phosphorus monoxide (P$\bar{1}$, no. 2) was studied in r2SCAN+rVV10, where its B$_0$ equals 33 GPa. Within r²SCAN, CoPt$_4$Zn$_5$ (P4/m, no. 83) is found to have a B$_0$ of 182 GPa. CsAg$_2$F$_6$ (P4/m, no. 83) was studied in r²SCAN, where its B$_0$ equals 41 GPa. In3WO6 (R-3) was studied in r2SCAN+U, where its B$_0$ equals 184 GPa. Within r²SCAN, LaCo$_{14}$B$_2$ (I4/mmm, no. 139) is found to have a B$_0$ of 177 GPa. Within r2SCAN+U+rVV10, Cs$_2$NaLuAl$_2$V$_8$Si$_{14}$O$_{46}$ (P1, no. 1) is found to have a B$_0$ of 45 GPa. Cs$_3$LaBi$_2$Se$_6$ (C2/m, no. 12) was studied in r2SCAN+rVV10, where its B$_0$ equals 37 GPa. Within r²SCAN, Sr2AsI (R-3m) is found to have a B$_0$ of 29 GPa. Within r²SCAN, TeSeO4 (Ima2) is found to have a B$_0$ of 35 GPa. zinc-blende aluminum phosphide was studied in r²SCAN, where its B$_0$ equals 90 GPa. Experimentally, it has a bulk modulus of 95 GPa. Within r2SCAN+U+rVV10, iron antimonate (I4$_1$md, no. 109) is found to have a B$_0$ of 211 GPa. MoAgAsS (P3m1, no. 156) was studied in r2SCAN+rVV10, where its B$_0$ equals 104 GPa. CaNiPd$_4$ (P$\bar{6}$m2, no. 187) was studied in r²SCAN, where its B$_0$ equals 123 GPa. ordered CrTe$_{0.5}$Se$_{0.5}$ (P$\bar{6}$m2, no. 187) was studied in r²SCAN, where its B$_0$ equals 74 GPa. Ta4Cr5B8 (I4/m) (no spin) was studied in r²SCAN, where its B$_0$ equals 293 GPa. MgNi$_2$Bi$_4$ (Cmcm, no. 63) was studied in r2SCAN+rVV10, where its B$_0$ equals 42 GPa. Li$_8$Nb$_8$WMo$_9$B$_{54}$ (P31m, no. 157) was studied in r²SCAN, where its B$_0$ equals 262 GPa. Cu$_2$Cr$_3$F$_{21}$ (P$\bar{1}$, no. 2) was studied in r2SCAN+U+rVV10, where its B$_0$ equals 16 GPa. Within r²SCAN, zinc phosphate (Fdd2, no. 43) is found to have a B$_0$ of 31 GPa. breithauptite (nickel antimonide) (P6$_3$/mmc, no. 194) was studied in r²SCAN, where its B$_0$ equals 125 GPa. Within r²SCAN, YFeC$_2$ (Amm2, no. 38) is found to have a B$_0$ of 153 GPa. Within r2SCAN+rVV10, LaNdMn$_2$As$_2$Te$_2$ (P2$_1$/m, no. 11) is found to have a B$_0$ of 60 GPa. BaBe$_2$(BO$_3$)F$_3$ (P6$_3$, no. 173) was studied in r2SCAN+rVV10, where its B$_0$ equals 75 GPa. Within r2SCAN+U, Ti$_3$WO$_8$ (Pm, no. 6) is found to have a B$_0$ of 203 GPa.